When a metal-ferroelectric-metal stack of (111)-oriented Pca2_1 Hf₀.₅Zr₀.₅O₂ and Ir(111) electrodes at zero bias (6 cation planes thick, ordered alloy, fcc Ir strained to fit the film, abrupt single-domain model, polarization counted from cubic fluorite, with 1/2 H added for each outermost cation at its top interface, polarized away from the top interface) is calculated with HSE06 band edges on the r²SCAN+rVV10 line-up (remark: this method missed its lab check), the Φ_n (P pointing away from the interface) is 2.63 eV, the electron Schottky barrier height with polarization pointing toward the interface is 2.71 eV, the Schottky barrier for holes Φ_Bp (P away from the contact) is 3.10 eV and the Schottky barrier for holes Φ_Bp (P toward the contact) is 3.02 eV. We ran HSE06 band edges on the r²SCAN+rVV10 line-up on an orthorhombic (Pca2_1) Hf₀.₅Zr₀.₅O₂(111) ferroelectric capacitor with Ru(0001) electrodes at zero bias (6 cation planes thick, ordered alloy, hcp Ru strained to fit the film, abrupt single-domain model, polarization counted from cubic fluorite, with Zn in place of all the outermost cations and 1 O removed for each outermost cation at its top interface, polarized away from the top interface) (remark: this method missed its lab check) and found that its Φ_n (P pointing away from the interface) is 3.38 eV, its electron Schottky barrier height with polarization pointing toward the interface is 2.40 eV, its Schottky barrier for holes Φ_Bp (P away from the contact) is 2.35 eV and its Schottky barrier for holes Φ_Bp (P toward the contact) is 3.33 eV. We ran HSE06 band edges on the r²SCAN+rVV10 line-up on a shorted capacitor of tetragonal (P42/nmc) HfO2 (100) between O-ended RuO2(100) electrodes (8 cation planes thick, clamped to the polar phase's lattice, pseudocubic indices, fourfold axis in the plane along the polar phase's long axis, rutile RuO2 strained to fit the film, abrupt single-domain model) (remark: this method missed its lab check; the film's middle turned polar; an electrode reconstructed) and found that its (φ_n,top + φ_n,bottom)/2 is 3.50 eV and its Φ_Bp (mean of top and bottom interfaces) is 2.55 eV. When an orthorhombic (Pca2_1) HfO₂(111) ferroelectric capacitor with Ru(0001) electrodes at zero bias (6 cation planes thick, hcp Ru strained to fit the film, abrupt single-domain model, polarization counted from cubic fluorite, with 1/2 N added for each outermost cation at its top interface, polarized away from the top interface) is calculated with PBEsol on r²SCAN+rVV10 geometries (remark: the same calculation in HSE06 missed its lab check), the Φ_n (P pointing away from the interface) is 2.16 eV, the electron Schottky barrier height with polarization pointing toward the interface is 2.01 eV, the Schottky barrier for holes Φ_Bp (P away from the contact) is 2.19 eV and the Schottky barrier for holes Φ_Bp (P toward the contact) is 2.34 eV. When a shorted MFM stack of RuAl(110)/o-Hf₀.₅Zr₀.₅O₂(001) (Pca21)/RuAl(110) (8 cation planes thick, ordered alloy, CsCl-type RuAl strained to fit the film, abrupt single-domain model, polarization counted from cubic fluorite, with 1/2 O removed and 1/2 N added for each outermost cation at its top interface, polarized toward the top interface) is calculated with RPBE on r²SCAN+rVV10 geometries (remark: the same calculation in HSE06 missed its lab check), the Φ_n (P pointing away from the interface) is 1.44 eV, the electron Schottky barrier height with polarization pointing toward the interface is 1.48 eV, the Schottky barrier for holes Φ_Bp (P away from the contact) is 2.72 eV and the Schottky barrier for holes Φ_Bp (P toward the contact) is 2.67 eV. When an MFM capacitor at V = 0 (film: Pca21 Hf₀.₅Zr₀.₅O₂ (001), both electrodes: TiN (111) with Ti termination) (8 cation planes thick, ordered alloy, rock-salt TiN strained to fit the film, abrupt single-domain model, polarization counted from cubic fluorite, with Ta in place of all the outermost cations and 1/2 O added for each outermost cation at its top interface, polarized away from the top interface) is calculated with PBEsol on r²SCAN+rVV10 geometries (remark: the same calculation in HSE06 missed its lab check; the film became distorted at an interface), the Φ_n (P pointing away from the interface) is 1.13 eV, the electron Schottky barrier height with polarization pointing toward the interface is 0.28 eV, the Schottky barrier for holes Φ_Bp (P away from the contact) is 2.87 eV and the Schottky barrier for holes Φ_Bp (P toward the contact) is 3.72 eV. We ran LDA on r²SCAN+rVV10 geometries on a shorted capacitor of polar (Pca21) Hf0.5Zr0.5O2 (001) on Ti-ended TiN(111) and under RuAl(110) (8 cation planes thick, ordered alloy, rock-salt TiN and CsCl-type RuAl strained to fit the film, abrupt single-domain model, polarization counted from cubic fluorite, polarized away from the top interface) (remark: the same calculation in HSE06 missed its lab check; the film became distorted at an interface) and found that its Φ_n (P pointing away from the interface) is 1.24 eV, its electron Schottky barrier height with polarization pointing toward the interface is 0.26 eV, its Schottky barrier for holes Φ_Bp (P away from the contact) is 2.70 eV and its Schottky barrier for holes Φ_Bp (P toward the contact) is 3.68 eV. When an MFM capacitor at V = 0 (film: Pca21 ZrO₂ (001), both electrodes: ZrB₂ (0001) with B termination) (8 cation planes thick, AlB2-type ZrB2 strained to fit the film, abrupt single-domain model, polarization counted from cubic fluorite) is calculated with r²SCAN+rVV10 (remark: the same calculation in HSE06 missed its lab check), the electron Schottky barrier height with polarization pointing toward the interface is 2.08 eV and the Schottky barrier for holes Φ_Bp (P toward the contact) is 2.38 eV. When a shorted capacitor of wurtzite Al0.67Sc0.33N (0001) between Ti-ended TiN(111) electrodes (8 cation planes thick, ordered alloy with zigzag chains of the rarer cation, rock-salt TiN strained to fit the film, abrupt single-domain model, with Ta in place of the metal of the electrode's first plane at its top interface, polarized toward the top interface) is calculated with PBEsol with a finer k-mesh on r²SCAN+rVV10 geometries (remark: the same calculation in HSE06 missed its lab check; the electrode is strained by up to 5.6%), the Φ_n (P pointing away from the interface) is 0.49 eV, the electron Schottky barrier height with polarization pointing toward the interface is 1.34 eV, the Schottky barrier for holes Φ_Bp (P away from the contact) is 2.39 eV and the Schottky barrier for holes Φ_Bp (P toward the contact) is 1.54 eV. We ran TASK on r²SCAN+rVV10 geometries on an orthorhombic (Pca2_1) HfO₂(001) ferroelectric capacitor with W(110) electrodes at zero bias (8 cation planes thick, bcc W strained to fit the film, abrupt single-domain model, polarization counted from cubic fluorite, with 1 O added for each outermost cation at its top interface, polarized toward the top interface) (remark: the same calculation in HSE06 missed its lab check) and found that its Φ_n (P pointing away from the interface) is 2.22 eV, its electron Schottky barrier height with polarization pointing toward the interface is 2.25 eV, its Schottky barrier for holes Φ_Bp (P away from the contact) is 3.59 eV and its Schottky barrier for holes Φ_Bp (P toward the contact) is 3.56 eV. When a shorted capacitor of wurtzite ZnO (0001) between Zr-ended ZrN(111) electrodes (8 cation planes thick, rock-salt ZrN strained to fit the film, single domain) is calculated with r²SCAN+rVV10 (remark: the same calculation in HSE06 missed its lab check; an interface reacted; sensitive to the k-mesh; a band edge is near the Fermi level in r2SCAN+rVV10, so carriers may spill into the film), the Φ_n (P pointing away from the interface) is -0.08 eV, the electron Schottky barrier height with polarization pointing toward the interface is -0.13 eV, the Schottky barrier for holes Φ_Bp (P away from the contact) is 1.27 eV and the Schottky barrier for holes Φ_Bp (P toward the contact) is 1.31 eV. We ran spin-polarized r²SCAN+rVV10 on geometries relaxed without spin on a short-circuited metal-ferroelectric-metal capacitor of P4mm PbTiO₃(001) with RuO₂-terminated SrRuO₃(001) as the metal (17 cation planes thick, ending in PbO, cubic perovskite SrRuO3 strained to fit the film, abrupt single-domain model, with La in place of all the outermost cations at its top interface, polarized away from the top interface) (remark: the same calculation in HSE06 missed its lab check; sensitive to spin; carriers spilled into the film in r2SCAN+rVV10, so barriers and fields reflect a pinned band edge, not the interface) and found that its Φ_n (P pointing away from the interface) is 0.63 eV, its electron Schottky barrier height with polarization pointing toward the interface is -0.11 eV, its Schottky barrier for holes Φ_Bp (P away from the contact) is 1.39 eV and its Schottky barrier for holes Φ_Bp (P toward the contact) is 2.13 eV. We ran RPBE on r²SCAN+rVV10 geometries on an orthorhombic (Pca2_1) ZrO₂(111) ferroelectric capacitor with Ru(0001) electrodes at zero bias (6 cation planes thick, hcp Ru strained to fit the film, abrupt single-domain model, polarization counted from cubic fluorite, with 1/2 O removed and 1/2 N added for each outermost cation at its top interface, polarized away from the top interface) (remark: the same calculation in HSE06 missed its lab check) and found that its Φ_n (P pointing away from the interface) is 1.36 eV, its electron Schottky barrier height with polarization pointing toward the interface is 1.64 eV, its Schottky barrier for holes Φ_Bp (P away from the contact) is 2.56 eV and its Schottky barrier for holes Φ_Bp (P toward the contact) is 2.27 eV. When an MFM capacitor at V = 0 (film: Pca21 Hf₀.₅Zr₀.₅O₂ (001), both electrodes: IrO₂ (100) with O termination) (8 cation planes thick, ordered alloy, rutile IrO2 strained to fit the film, abrupt single-domain model, polarization counted from cubic fluorite, with 1 O added for each outermost cation at its top interface, polarized away from the top interface) is calculated with PBEsol with a finer k-mesh on r²SCAN+rVV10 geometries (remark: the same calculation in HSE06 missed its lab check; the film became distorted at an interface), the Φ_n (P pointing away from the interface) is 3.34 eV, the electron Schottky barrier height with polarization pointing toward the interface is 1.46 eV, the Schottky barrier for holes Φ_Bp (P away from the contact) is 0.72 eV and the Schottky barrier for holes Φ_Bp (P toward the contact) is 2.59 eV. When wurtzite Zn₀.₆₇Mg₀.₃₃O(0001) sandwiched between short-circuited Ru(0001) electrodes (8 cation planes thick, ordered alloy with zigzag chains of the rarer cation, hcp Ru strained to fit the film, abrupt single-domain model) is calculated with PBEsol on r²SCAN+rVV10 geometries (remark: the same calculation in HSE06 missed its lab check; a band edge is near the Fermi level in r2SCAN+rVV10, so carriers may spill into the film), the Φ_n (P pointing away from the interface) is -0.48 eV, the electron Schottky barrier height with polarization pointing toward the interface is 0.47 eV, the Schottky barrier for holes Φ_Bp (P away from the contact) is 2.08 eV and the Schottky barrier for holes Φ_Bp (P toward the contact) is 1.13 eV. We ran HSE06 band edges on the r²SCAN+rVV10 line-up on a shorted capacitor of wurtzite Zn0.67Mg0.33O (0001) between B-ended TiB2(0001) electrodes (8 cation planes thick, ordered alloy with zigzag chains of the rarer cation, AlB2-type TiB2 strained to fit the film, abrupt single-domain model) (remark: this method missed its lab check; the electrode is strained by up to 7.3%; an electrode reconstructed; carriers spilled into the film in r2SCAN+rVV10, so barriers and fields reflect a pinned band edge, not the interface) and found that its Φ_n (P pointing away from the interface) is -0.72 eV, its electron Schottky barrier height with polarization pointing toward the interface is 1.66 eV, its Schottky barrier for holes Φ_Bp (P away from the contact) is 4.14 eV and its Schottky barrier for holes Φ_Bp (P toward the contact) is 1.76 eV. When a shorted capacitor of polar (Pca21) HfO2 (001) between Ti-ended TiN(111) electrodes (8 cation planes thick, rock-salt TiN strained to fit the film, abrupt single-domain model, polarization counted from cubic fluorite, with 1 O removed for each outermost cation at its top interface, polarized toward the top interface) is calculated with spin-polarized r²SCAN+rVV10 on geometries relaxed without spin (remark: the same calculation in HSE06 missed its lab check; electrons in the film probably pin an interface's barrier), the Φ_n (P pointing away from the interface) is 1.00 eV, the electron Schottky barrier height with polarization pointing toward the interface is 0.27 eV, the Schottky barrier for holes Φ_Bp (P away from the contact) is 3.93 eV and the Schottky barrier for holes Φ_Bp (P toward the contact) is 4.65 eV. When a shorted capacitor of polar (Pca21) ZrO2 (001) between Zr(0001) electrodes (8 cation planes thick, hcp Zr strained to fit the film, abrupt single-domain model, polarization counted from cubic fluorite) is calculated with TASK on r²SCAN+rVV10 geometries (remark: the same calculation in HSE06 missed its lab check; the electrode is strained by up to 6.2%; an electrode reconstructed), the Φ_n (P pointing away from the interface) is 0.91 eV and the electron Schottky barrier height with polarization pointing toward the interface is 0.71 eV. When a shorted capacitor of polar (Pca21) Hf0.5Zr0.5O2 (001) between Ta-ended TaN(111) electrodes (8 cation planes thick, ordered alloy, rock-salt TaN strained to fit the film, abrupt single-domain model, polarization counted from cubic fluorite, with 1/2 O removed and 1/2 N added for each outermost cation at its top interface, polarized away from the top interface) is calculated with TASK on r²SCAN+rVV10 geometries (remark: the same calculation in HSE06 missed its lab check; an electrode reconstructed), the Φ_n (P pointing away from the interface) is 1.63 eV, the electron Schottky barrier height with polarization pointing toward the interface is 2.21 eV, the Schottky barrier for holes Φ_Bp (P away from the contact) is 3.72 eV and the Schottky barrier for holes Φ_Bp (P toward the contact) is 3.15 eV. When a shorted MFM stack of HfN(110)/o-Hf₀.₅Zr₀.₅O₂(001) (Pca21)/HfN(110) (8 cation planes thick, ordered alloy, rock-salt HfN strained to fit the film, abrupt single-domain model, polarization counted from cubic fluorite) is calculated with TASK on r²SCAN+rVV10 geometries (remark: the same calculation in HSE06 missed its lab check; the electrode is strained by up to 5.1%; electrons in the film probably pin an interface's barrier), the Φ_n (P pointing away from the interface) is 0.89 eV, the electron Schottky barrier height with polarization pointing toward the interface is 0.27 eV, the Schottky barrier for holes Φ_Bp (P away from the contact) is 4.42 eV and the Schottky barrier for holes Φ_Bp (P toward the contact) is 5.04 eV. We ran HSE06 band edges on the r²SCAN+rVV10 line-up on a shorted capacitor of tetragonal (P4mm) BaTiO3 (001) between Pt(001) electrodes (17 cation planes thick, ending in TiO2, fcc Pt strained to fit the film, abrupt single-domain model, with Al in place of all the outermost cations at its top interface, polarized toward the top interface, reached by spontaneous reversal from the opposite polarity) (remark: this method missed its lab check; carriers spilled into the film in r2SCAN+rVV10, so barriers and fields reflect a pinned band edge, not the interface) and found that its Φ_n (P pointing away from the interface) is 0.72 eV, its electron Schottky barrier height with polarization pointing toward the interface is 0.21 eV, its Schottky barrier for holes Φ_Bp (P away from the contact) is 2.60 eV and its Schottky barrier for holes Φ_Bp (P toward the contact) is 3.11 eV. When a wurtzite Al₀.₆₇Sc₀.₃₃N(0001) film sandwiched between two Mo(110) electrodes under short-circuit boundary conditions (8 cation planes thick, ordered alloy with zigzag chains of the rarer cation, bcc Mo strained to fit the film, single domain, with Y in place of all the outermost cations at its top interface, polarized toward the top interface) is calculated with RPBE on r²SCAN+rVV10 geometries (remark: the same calculation in HSE06 missed its lab check; an interface reacted), the Φ_n (P pointing away from the interface) is 0.90 eV, the electron Schottky barrier height with polarization pointing toward the interface is 1.53 eV, the Schottky barrier for holes Φ_Bp (P away from the contact) is 2.13 eV and the Schottky barrier for holes Φ_Bp (P toward the contact) is 1.50 eV. When a wurtzite Al₀.₈₆B₀.₁₄N(0001) film sandwiched between two Mo(111) electrodes under short-circuit boundary conditions (8 cation planes thick, ordered alloy with zigzag chains of the rarer cation, bcc Mo strained to fit the film, abrupt single-domain model) is calculated with TASK on r²SCAN+rVV10 geometries (remark: the same calculation in HSE06 missed its lab check), the Φ_n (P pointing away from the interface) is 3.99 eV, the electron Schottky barrier height with polarization pointing toward the interface is 3.08 eV, the Schottky barrier for holes Φ_Bp (P away from the contact) is 2.09 eV and the Schottky barrier for holes Φ_Bp (P toward the contact) is 2.99 eV. We ran PBEsol with a finer k-mesh on r²SCAN+rVV10 geometries on a wurtzite ZnO(0001) film sandwiched between two Ag(111) electrodes under short-circuit boundary conditions (8 cation planes thick, fcc Ag strained to fit the film, abrupt single-domain model) (remark: the same calculation in HSE06 missed its lab check; sensitive to the k-mesh; a band edge is near the Fermi level in r2SCAN+rVV10, so carriers may spill into the film) and found that its Φ_n (P pointing away from the interface) is -0.13 eV, its electron Schottky barrier height with polarization pointing toward the interface is -0.39 eV, its Schottky barrier for holes Φ_Bp (P away from the contact) is 0.84 eV and its Schottky barrier for holes Φ_Bp (P toward the contact) is 1.10 eV.